Crystal  Symmetry  Case  Method  Remark  Result
LiBS2  R3m  at 8 GPa  mBJ  -  calculated smallest direct gap 2.032 eV
Hf$_{3}$Co$_{3}$Ge$_{2}$Si  P$\bar{6}$, #174  -  PBEsol  doubtful  magnetic moment 0.03 μB/atom
Co$_{4}$B$_{3}$  C2/c, #15  ε = +1% along [001], all other strain components zero  PBE  -  magnetic moment 0.18 μB/atom
TaGe  P63/mmc  -  PW91  -  density of states within about 0.2 eV of the Fermi level 0.784 states/eV per atom; mean Fermi velocity 4.329 10⁵ m/s